Computed values

We ran DFT (r2SCAN) on Nb4SnC2Bi [P-6m2] and found that its N(EF) with SOC is 0.49 per eV per atom.

When PdNi3TiZrHfAs4 [Pm] is calculated with DFT (r2SCAN), the As 4p partial density of states at the Fermi level per eV per As atom is 0.058.